Computed values

Compound; Symmetry; Case; Functional; Calculated band gap [eV]; experimental value
PtSn₂S₆; -; 2D slab; WC; 1.44; -
ordered Ge₀.₅Si₀.₅O₂; P6₃, No. 173; P3 site ordering, fraction of unlike pairs = 100%; HSE06@PBE; 6.11; -
NbVO₄; I4₁md, No. 109; under uniaxial strain of -3% in the [001] direction; PBE; 0.00; -
rock salt AgF; -; +2.4% [001] uniaxial strain, lateral dimensions fixed; optB88-vdW; 0.00; unstrained AgF (rocksalt, Fm-3m): band gap = 2.8 eV (indirect)